compound, system, functional, remark, Bader charge of Mo (ground state) [e], "Bader charge of Mo (with the core hole, counting its charge) [e]", range of the initial-state Mo 3d5/2 shifts over the like atoms (highest less lowest) [eV]
adsorbate-free Mo(110), "surface Mo atom (bonded to H and 10 Mo, and to Si of the adsorbate; level with the adsorbate-free surface's top heavy atom; one of 3 alike) beside the adsorbed product of the step SiH4 → SiH3* + H*, θ = 0.89 nm⁻²", r2SCAN on r2SCAN+rVV10 geometries, the product may have lower forms, 0.12, -0.36, 0.09